Calculated properties

bare RuAl(110) surface, surface Ru atom (bonded to 6 Al and 4 Ru, and to O and C of the adsorbate; 0.1 Å above the adsorbate-free surface's top heavy atom; one of 2 alike) beside reacted Cr(CO)6 (split into C5CrO5 (on Al and Ru) and CO (on Al and Ru)), surface coverage 1.00 nm⁻² by RPBE ΔSCF on r2SCAN+rVV10 geometries (remark: its lab check passed, but had no case like this; its calibration, in a metal, may not carry over; other products may be lower) => ruthenium 3d5/2 electron binding energy below the Fermi level after calibration against a single experimental peak 278.92 eV
pristine Ru(0001), surface Ru atom (bonded to 9 Ru, and to Hf of the adsorbate; level with the adsorbate-free surface's top heavy atom) beside intact adsorbed HfI4, surface coverage 0.99 nm⁻² by r2SCAN ΔSCF on r2SCAN+rVV10 geometries (remark: its lab check passed, but had no case like this; partly dissociated, with a bond stretched by over 18%) => ruthenium 3d5/2 electron binding energy below the Fermi level after calibration against a single experimental peak 279.44 eV, Ru 3d5/2 chemical shift referenced to the substrate's own Ru 3d5/2 line -0.55 eV, Ru 3d5/2 CLS in the initial-state approximation, relative to the substrate peak -0.60 eV, final-state component of the Ru 3d5/2 CLS (referenced to the substrate line) 0.05 eV